1. ordered Ga0.25Al0.75P0.75Sb0.25 (Pmm2, no. 25): GFN1-xTB (tight binding) cell volume per atom 22.5 Å³/atom
2. SrSc2HfO6 (R3): r²SCAN enthalpy of formation -3.68 eV atom⁻¹